Computed values

Formula & System & Method & Remark & Core-level O 1s binding-energy shift (relative to its element's mean in the defect-free film) [eV] \\
\hline
melt-quenched amorphous InGaZnO$_{4}$ (quench rate 3 K/ps) & O atom (neighbours Zn at 1.99 Å (which has 4 O), Zn at 2.04 Å (4 O), Zn at 2.08 Å (5 O), In at 2.20 Å (6 O); 2.51 Å from the defect) at interstitial H (charge -1; as H on metal; nearest metals Zn at 1.6 Å, Zn at 1.9 Å, In at 2.5 Å, Zn at 2.7 Å and In at 2.8 Å) & HSE06 ΔSCF on r2SCAN geometries & not checked against measurements; a learned potential made the glass; usually not the lowest form at this charge; includes a lasting rearrangement of the glass; without the cell's charged background, about 0.2 eV higher per unit of positive charge & -0.61 \\